r2SCAN run on an O vacancy holding one H in amorphous InGaZnO4 of low density (5.53 g/cm³), charge +1, with H bonded to Zn at 1.66 Å, Ga at 1.67 Å, and 2.80 Å from the nearest O (remark: a learned potential made the glass; this method's wavenumbers just missed their lab check) finished: highest harmonic vibrational frequency of H = 1677 cm^-1, Bader charge on H = -0.41 e
r2SCAN+rVV10 run on a-SiO2 (4.1 OH/nm²), band of the antisymmetric deformation of CH3 bonded to N (mixed with the antisymmetric deformation of CH3 bonded to C; scissor of CH2 bonded to C and N; 6 modes per cell) at the reacting site after the step O-H* + Hf(NEtMe)4 → O-Hf(NEtMe)3* + HNEtMe, 1.5 nm² cell (remark: such values missed their lab check in r2SCAN+rVV10; one small patch, and a learned potential made the glass; the product may have lower forms) finished: harmonic freq. (intensity-weighted avg.) = 1469 cm^-1, harmonic wavenumber ν̃ of the deuterated analogue (D instead of H) = 1052 cm^-1
harmonic transition-state theory on rev-vdW-DF2 run on surface reaction CH3NC(CH3)NCH_ads → CH3NC(CH3)NC_ads + H_ads on single-crystal Ru(0001) (remark: this method missed its lab check on barriers) finished: lg(k_fwd/s⁻¹) at 200 °C = 7.9, lg(k_fwd/s⁻¹) at 300 °C = 8.8, lg(k_fwd/s⁻¹) at 400 °C = 9.4, log10 kb (s⁻¹ per site, unit coverages) at 300 °C = 7.3